DFT results

At the r²SCAN+rVV10 level, La6P2N in P21/c shows a distance between the nearest lanthanum and nitrogen atoms of 2.53 Å and a distance between the nearest lanthanum and phosphorus atoms of 3.01 Å.
According to r2SCAN meta-GGA, cubic MgRhPdCu in #216 has a V/N of 13.9 Å³ per atom.
At the r²SCAN+rVV10 level, monoclinic La<sub>4</sub>Bi<sub>2</sub>SbAs in #10 shows a formation energy of -1.47 eV atom⁻¹.
According to r²SCAN+rVV10, rhombohedral Ra<sub>2</sub>BiAt in #166 has a V/N of 51.8 Å³ per atom.
At the r²SCAN shifted to the HSE06 gap level, tetragonal ordered Mg<sub>0.5</sub>Cd<sub>0.5</sub>S in #115 shows a refractive index n (λ → ∞) of 2.12, an electronic part of the relative permittivity (ε<sub>el</sub>) of 4.51, a RI at 589 nm of 2.22, a long-wavelength Δn of 0.008, a refractive-index anisotropy at 589 nm of 0.004 and a reciprocal dispersive power of 15.
At the r2SCAN meta-GGA level, ScZrRuAg in P4mm shows an average net Bader charge per Sc atom of 1.52 e, an average net Bader charge per Zr atom of 1.46 e, an average net Bader charge per Ru atom of -1.81 e and an average net Bader charge per Ag atom of -1.17 e.
According to r2SCAN meta-GGA, orthorhombic SrYAuSe<sub>2</sub>S in #63 has a calculated bandgap energy of 1.59 eV.
According to r2SCAN meta-GGA, orthorhombic Ca<sub>6</sub>Au<sub>5</sub>Sn in #71 has an ε<sub>2</sub>^inter(3 eV) of 7.2 and an ε<sub>2</sub>^inter(5 eV) of 4.6.
According to r2SCAN meta-GGA, monoclinic Ba<sub>3</sub>Zn<sub>2</sub>Sn<sub>2</sub> in #12 has a V/N of 35.1 Å³ per atom.
According to r2SCAN meta-GGA, tetragonal LaScSi in #139 has a La 5d PDOS at E<sub>F</sub> (states/eV/La atom) of 0.53, a La 4f PDOS at E<sub>F</sub> (states/eV/La atom) of 0.042, a Sc 3d PDOS at E<sub>F</sub> (states/eV/Sc atom) of 0.83 and a Si 3p PDOS at E<sub>F</sub> (states/eV/Si atom) of 0.093.
At the r²SCAN+rVV10 level, orthorhombic Cs<sub>2</sub>AgCl<sub>2</sub>F<sub>2</sub> in #64 shows an electron band mass of 4.00 m₀.
At the r²SCAN+rVV10 level, monoclinic YPuBr<sub>5</sub> in #11 shows an Y 4d PDOS per atom integrated over occupied states of 1.7, a Pu 6d PDOS per atom integrated over occupied states of 1.7, a Pu 5f PDOS per atom integrated over occupied states of 5.7, a Pu 5f-band center vs. E<sub>F</sub> (occupied states) of -0.80 eV, a Br 4p PDOS per atom integrated over occupied states of 5.3 and a Br 4p-band center vs. E<sub>F</sub> (occupied states) of -4.84 eV.